First-principles data

According to rev-vdW-DF2//r2SCAN+rVV10, the reaction Si-H* + HfBr4 → Si-HfBr3* + HBr (ligand exchange on a hydrogen-ended surface) on Si(100)-(2×1):H, one H per surface dimer atom (cell cross-section 1.18 nm² parallel to the surface) (remark: not checked against measurements) has a barrier height referenced to the adsorbed state of 1.65 eV, a TS energy vs. separated reactants of 1.22 eV, an E$_{b}$,rev referenced to the adsorbed products of 0.23 eV and a maximum uphill energy along the full pathway through desorption, from any state to any later one of 1.75 eV. At the r2SCAN level, the non-dissociated 60° dislocation in BP (space group F-43m) (Burgers vector 1/2⟨110⟩, line along ⟨110⟩, glide plane (111), core structure: glide set, with a 5/7 ring and a single period, dipole array with cores 16 Å apart) (remark: not checked against measurements; the cell has little or no gap, so it may not be converged) shows a length of the shortest boron-phosphorus bond at the B core of 1.87 Å, a longest B–P bond length in the B dislocation core of 2.17 Å and a B–B bond distance in the B core of 1.69 Å.